r²SCAN+rVV10 run on Fr3FeF6(110) surface (Fm-3m, #225), 13.5 Å thick finished: largest spin moment on one atom = 4.167 μB
optPBE-vdW run on lanthanum manganite (Pnma, #62) finished: largest spin moment on one atom = 3.613 μB [experiment: ordered moment = 3.7 μB (orthorhombic, for Mn, 4.2 K)]
HSE06 hybrid DFT run on Rb2CuCl2Br2 (P21/c, #14) (remark: doubtful) finished: largest spin moment on one atom = 0.552 μB
r2SCAN meta-GGA run on LuH2O2Cl (Pnma, #62), substitutional N on the O site (N(O)) (site 2 of 2), doped with 12.5% nitrogen (remark: doubtful: two programs disagree under PBEsol) finished: largest spin moment on one atom = 0.254 μB
HSE06 hybrid DFT run on cobalt pyrovanadate(010) surface (C2/m, #12), 4.2 Å thick finished: largest spin moment on one atom = 2.609 μB
TASK run on zircon-type dysprosium vanadate finished: largest spin moment on one atom = 4.825 μB [experiment: ordered moment = 9 μB (for Dy, 1.85 K)]
r²SCAN+rVV10 run on Rb3Mn2Br7 (I4/mmm, #139) (remark: not the ground state) finished: largest spin moment on one atom = 4.604 μB
PBEsol+D3(BJ) run on SrCuF4 (I4/mcm, #140) finished: largest spin moment on one atom = 0.704 μB
DFT-LDA run on Ta4Mo, (001) slab, parent-cubic {100} orientation, thickness of about 8 Å, with replacement of the outermost tantalum by zirconium (remark: doubtful: a missing or small moment may come from starting with too little spin, or none) finished: largest spin moment on one atom = 0.001 μB
HSE12s run on SrNiF4, (010) film, about 7 Å thick (on the ordered crystal's own axes), with Br for the outermost F finished: largest spin moment on one atom = 1.794 μB
TASK run on cobalt(II) oxide(10-10) surface (P63mc, #186), 11.7 Å thick (remark: not the ground state) finished: largest spin moment on one atom = 2.819 μB
DFT (PBEsol) run on Mg2NiO3(11-20) surface (P-3m1, #164), 6.0 Å thick finished: largest spin moment on one atom = 1.447 μB